Calculated properties

triclinic Hf2ON2 [P1, triclinic] by r2SCAN -> electron density-of-states effective mass 0.68 mₑ, effective density of states at the conduction band edge at room temperature 1.4e+19 cm^-3, energy offset of the second conduction band from the first 0.59 eV, effective mass of holes 2.4 mₑ, hole density-of-states effective mass 3.8 mₑ, Nv at room temperature 1.8e+20 cm^-3
orthorhombic Ba3Y2WO9 [Immm, orthorhombic] by r2SCAN -> electron density-of-states effective mass 3.3 mₑ, effective density of states at the conduction band edge at room temperature 1.5e+20 cm^-3, energy offset of the second conduction band from the first 0.05 eV, effective mass of holes 0.82 mₑ, hole density-of-states effective mass 5.6 mₑ, Nv at room temperature 3.3e+20 cm^-3
triclinic C9H10N4O3 [P-1, triclinic] by r2SCAN+rVV10 -> electron density-of-states effective mass 5.5 mₑ, effective density of states at the conduction band edge at room temperature 3.3e+20 cm^-3, energy offset of the second conduction band from the first 0.07 eV, effective mass of holes 7.6 mₑ, hole density-of-states effective mass 7.5 mₑ, Nv at room temperature 5.2e+20 cm^-3
C22H24CuN14O6 [P-1] by r2SCAN+rVV10 -> electron density-of-states effective mass 12 mₑ, effective density of states at the conduction band edge at room temperature 1e+21 cm^-3, energy of the next same-spin conduction band above the lowest conduction band 0.95 eV, energy of the opposite-spin conduction band minimum above the CBM 0.95 eV, effective mass of holes 38 mₑ, hole density-of-states effective mass 11 mₑ